* HfZrCl8 [P2]: PBE+D3(BJ) excess enthalpy over a mechanical mixture of P2/c HfCl4 and P2/c ZrCl4 -0.110 meV/atom